DFT results

r²SCAN+rVV10 predicts that P63/mmc Hf(0001) on I4/mmm Ba4Sb2O(001) (remark: this method failed a lab check: work of separation) has a work of separation of 1.34 J/m^2. r²SCAN+rVV10 gives rhombohedral Ba3Nb2O8(01-15) covered by B2 SmRh(110) (remark: this method failed a lab check: work of separation) a work of separation of 1.36 J/m^2. r²SCAN+rVV10 predicts that NiAl(110) in contact with Ti-terminated Ti2GaC(0001) (211 MAX type) has a work of separation of 4.19 J/m^2, a work of adhesion Wad (at most 2γ_metal) of 4.00 J/m^2, a contact angle (CA) of 0 degrees and a vertical distance across the interface of 2.27 angstrom. r²SCAN+rVV10 predicts that orthorhombic CoB(110) covered by tetragonal Mo2N(001) has a work of separation of 3.72 J/m^2, a minimum distance across the interface d_min of 1.54 angstrom and a contact potential difference Φ(film) − Φ(substrate) of -1.51 eV. r²SCAN+rVV10 gives cubic pyrochlore Ca2Ta2O7(110) covered by cubic GaP(110) a work of separation of 0.845 J/m^2, a minimum distance across the interface d_min of 1.97 angstrom and an interface dipole (ID) of 1.28 eV. r²SCAN+rVV10 gives cubic BeSe(111)A covered by hexagonal Si3N4(0001) a work of separation of 2.22 J/m^2, a minimum distance across the interface d_min of 1.62 angstrom and an interface dipole (ID) of 1.11 eV. r²SCAN+rVV10 predicts that rhombohedral KTbS2(0001) covered by rhombohedral Y2C(0001), fit 2 (remark: this method failed a lab check: work of separation) has a work of separation of 0.182 J/m^2. r²SCAN+rVV10 gives orthorhombic MgSiN2(010) covered by orthorhombic ZnGeN2(010), fit 2 a work of separation of 4.61 J/m^2, a minimum distance across the interface d_min of 1.75 angstrom and an interface dipole (ID) of 0.962 eV. r²SCAN+rVV10 predicts that Pb(111) on WC-ended W2C(110) (ζ-Fe2N structure) has a work of separation of 1.73 J/m^2, a work of adhesion Wad (at most 2γ_metal) of 0.931 J/m^2, a contact angle (CA) of 0 degrees and a vertical distance across the interface of 2.08 angstrom. r²SCAN+rVV10 predicts that tetragonal Pt2Si(112) covered by tetragonal Sn(110) has a work of separation of 2.16 J/m^2, a minimum distance across the interface d_min of 2.76 angstrom and a contact potential difference Φ(film) − Φ(substrate) of -0.765 eV. r²SCAN+rVV10 gives tetragonal Dy2O2Te(103) covered by α-Al(110) (remark: this method failed a lab check: work of separation) a work of separation of 1.04 J/m^2. r²SCAN+rVV10 gives cubic Cs2PbCl6(110) covered by ferroelectric orthorhombic HfO2(110) a work of separation of 0.688 J/m^2, a minimum distance across the interface d_min of 2.48 angstrom and an interface dipole (ID) of -0.497 eV.